Simulation summary

SnTiNb2S8 (space group #5), 2D slab, 2 layers thick by HSE06+D3(BJ) -> cleavage energy E_cl 0.47 J/m2
KLa2TaO6 (space group #146), molybdenum-for-tantalum substitution, 1 in every 4 substituted by r2SCAN+D3(BJ)-ATM -> substitution energy 4.15 eV
Pd6AlSn2 (space group #189) by DFT-HSE06 (remark: doubtful: it includes the strain energy of another functional's geometry) -> E_form -0.84 eV per atom
KAg2SbSe4 (space group #121), neutral potassium vacancy defect, supercell size: 32 atoms, reference: pure elements by DFT-r2SCAN -> ΔE_f 3.40 eV
RhPt (space group #166), (10-11)-oriented surface, d_slab = 4.7 Å by DFT-r2SCAN -> density of states within about 0.2 eV of the Fermi energy 1.714 states/eV per atom
ScNbPd14 (space group P4/mmm) by SCAN+rVV10 -> density of states within about 0.4 eV of the Fermi energy 0.946 states/eV per atom
LaPdCuSn2 (space group #11), (1 0 0)-oriented surface, d_slab = 9.1 Å by mBEEF -> vacuum work function 4.21 eV
Zn3SSeTe (space group #44), (1 0 0)-oriented surface, d_slab = 6.1 Å by DFT-r2SCAN -> calculated E_gap 1.97 eV
Ni2PtI9 (space group #143) by DFT-PBEsol -> volume per atom 30.6 Å³ per atom
FeAl6 (space group #63), tin-for-iron substitution, doped with 25% tin by SCAN+rVV10 -> density of states within about 0.4 eV of the Fermi energy 0.417 states/eV per atom
KYIn2Br6 (space group #146), neutral antisite yttrium on the indium sublattice (site 1 of 2), 30-atom supercell by DD-PBE0 -> calculated largest gap near E_F 2.057 eV, net spin magnetic moment per cell 2 μB, maximum local spin moment 0.451 μB
CaMg4Ir (space group #51) by DFT-r2SCAN -> density of states within about 0.4 eV of the Fermi energy 0.475 states/eV per atom
Pt2PdGe (space group #69), silver-for-platinum substitution (13-fold site), 1 in every 16 substituted by DFT-PBEsol -> density of states within about 0.4 eV of the Fermi energy 0.324 states/eV per atom
Y2TeSe (space group P63/mmc), (11-20) surface, 10.2 Å film by DFT-HSE06 (remark: doubtful: it includes the strain energy of another functional's geometry) -> surface energy per unit area 0.91 J/m2
Y5PdIn4 (space group P4/mmm) by DFT-PBEsol -> volume per atom 24.6 Å³ per atom
TiMn2Pt3 (space group Cmmm), (010) surface, 17.7 Å film by DFT-PBEsol (remark: not the ground state) -> density of states within about 0.2 eV of the Fermi energy 0.698 states/eV per atom, spin polarization near E_F -29.42 %, maximum local spin moment 4.156 μB